We ran r2SCAN+rVV10 with HSE06 band edges on F substituting for Se in Ag2 Ba1 Ge1 Se4 in I222, No. 23 and found that its transition level above valence band (+1/-1) is 0.23 eV and its transition level below conduction band (+1/-1) is 0.70 eV.